With LDA, we obtain for Se substituting for O in wurtzite ZnO (P63mc) (1 in 24) (remark: doubtful: it includes the strain energy of another functional's geometry) an energy of substitution of 3.3 eV.

Calculations on the point defect Cd_{Hf} (6-fold site) in Hf3Si2 (P4/mbm) (1 in 18) with HSE06 yield an energy of substitution of 3.0 eV.

Calculations on Sn substituting for Ga in Y4GaTeSe2 (P2/m) (1 in 4) with r2SCAN yield an energy of substitution of -0.3 eV.

Calculations on the point defect Li_{Cu} (site 1 of 4) in PdAu2Cu4Sn5 (P3m1) (1 in 12) with r2SCAN (remark: doubtful) yield an energy of substitution of -0.4 eV.

Calculations on Ba substituting for La in LaNiO2 (P4/mmm) (1 in 8) with r2SCAN (remark: doubtful: it includes the strain energy of another functional's geometry) yield an energy of substitution of 1.2 eV.

Calculations on the point defect Zn_{Ag} in Ag2Cu3Al8 (Cmmm) (1 in 4) with r2SCAN+D3(BJ)-ATM yield an energy of substitution of 0.2 eV.

Calculations on the point defect Sb_{Ag} in Ba2AgO3 (Immm) (1 in 5) with r2SCAN yield an energy of substitution of -1.8 eV.

Calculations on the point defect I_{Te} in Th3P4-type La3Te4 (1 in 16) with r2SCAN+SOC (remark: doubtful: it includes the strain energy of another functional's geometry) yield an energy of substitution of 0.8 eV.